Computed values

crystal & case & method & remark & result \\
\hline
gas-phase oxidative addition Rh(C₂H₄)(acac) + PH₃ → RhH(C₂H₄)(acac)(PH₂), acac = pentane-2,4-dionate & acac: acetylacetonate & ωB97X-D3(BJ) & the bond is only partly broken in the product & 298 K reaction entropy at 1 bar -156.4 J/(mol K); zero-point energy difference (products minus reactants) 9.6 kJ mol⁻¹ \\
pristine p(2×2)-reconstructed Si(100) with buckled dimers & C atom (in C12H29N3Ta; bonded to N and 3 C) of reacted Ta(NtBu)(NEt2)3 (split into C12H29N3Ta (on Si) and C4H10N (on Si)), coverage 0.42 per nm² & r2SCAN ΔSCF on r2SCAN+rVV10 geometries & its lab check passed, but had no case like this; other products may be lower & BE(C 1s) relative to E_vac of the surface prior to adsorption (single-line experimental calibration) 291.30 eV \\